{"formula": "Al3In2RhY3", "sg": "P-62m, No. 189", "xc": "DFT-r2SCAN", "Vzz at the Y nucleus [×10²¹ V/m²]": -3.11, "η of the EFG at Y": 0.83, "Vzz at the Rh nucleus [×10²¹ V/m²]": -2.39, "η of the EFG at Rh": 0.00, "Vzz at the In nucleus [×10²¹ V/m²]": -13.4, "η of the EFG at In": 0.00}